Calculated properties

Calculations on Bi$_3$Ba$_7$KTe$_3$ [R3] with r²SCAN+rVV10 yield a magnetization M of 0.00 Bohr magnetons per atom.
With r²SCAN, we obtain for alpha-BaZr(PO4)2 [C2/m] a magnetization M of 0.00 Bohr magnetons per atom.
Calculations on RuAlO$_4$ [I4$_1$md] with r²SCAN yield a magnetization M of 0.00 Bohr magnetons per atom.
With r²SCAN+rVV10, we obtain for AlCuSi$_2$P$_4$ [I$\bar{4}$] a magnetization M of 0.00 Bohr magnetons per atom.
Calculations on YGaC [Cmcm] with r²SCAN yield a magnetization M of 0.00 Bohr magnetons per atom.
Calculations on TiAg$_2$S$_3$ [P3] with r²SCAN+rVV10 yield a magnetization M of 0.00 Bohr magnetons per atom.
With PBEsol, we obtain for Al$_5$IrOs$_3$Si [P4mm] a magnetization M of 0.00 Bohr magnetons per atom.
Calculations on Ti3Ni2Pt6Cu [P4/mmm] with r²SCAN (remark: the magnetic order is undecided) yield a magnetization M of 0.05 Bohr magnetons per atom.
With HSE06, we obtain for Ca$_2$B$_2$S$_5$ [C2/c] a magnetization M of 0.00 Bohr magnetons per atom.
With r²SCAN, we obtain for InIrRuHf [F$\bar{4}$3m] a magnetization M of 0.00 Bohr magnetons per atom.
With r²SCAN, we obtain for Tc$_2$Si [I4/mmm] a magnetization M of 0.00 Bohr magnetons per atom.
With r²SCAN+rVV10, we obtain for Sc$_2$Ge$_3$Br [Cmcm] a magnetization M of 0.00 Bohr magnetons per atom.
Calculations on Au$_3$CuY$_3$CaSi$_4$ [P6$_3$/mmc] with PBEsol yield a magnetization M of 0.00 Bohr magnetons per atom.
Calculations on Hg2Nb2O7 [Fd-3m] with PBEsol yield a magnetization M of 0.00 Bohr magnetons per atom.
With HSE06, we obtain for TaHf$_2$CaSrNaO$_9$ [Pnma] a magnetization M of 0.00 Bohr magnetons per atom.
Calculations on Nb$_{34}$Yb$_6$C$_{39}$ [I4/m] with r²SCAN yield a magnetization M of 0.00 Bohr magnetons per atom.
With rev-vdW-DF2, we obtain for CsXe$_{34}$I [P$\bar{6}$m2] a magnetization M of 0.00 Bohr magnetons per atom.
With r²SCAN+rVV10, we obtain for Pr2CoSi [R3m] (remark: 4f moments left out; the magnetic order is undecided) a magnetization M of 0.14 Bohr magnetons per atom.
With r²SCAN, we obtain for Ti$_4$Si$_3$As$_5$ [P$\bar{4}$2m] a magnetization M of 0.00 Bohr magnetons per atom.
With r²SCAN, we obtain for Ni$_3$Nb [P6$_3$/mmc] a magnetization M of 0.00 Bohr magnetons per atom.
Calculations on Pb$_3$AgK$_5$I$_{12}$ [P2/m] with HSEsol yield a magnetization M of 0.00 Bohr magnetons per atom.
Calculations on ZrY$_2$CaNaKSb$_2$SeCl$_2$ [P4/nmm] with LDA yield a magnetization M of 0.00 Bohr magnetons per atom.
With PBEsol, we obtain for ZrGaAl2 [P4/mmm] a magnetization M of 0.00 Bohr magnetons per atom.
Calculations on W5O12F6 [P1] with r²SCAN+rVV10 yield a magnetization M of 0.00 Bohr magnetons per atom.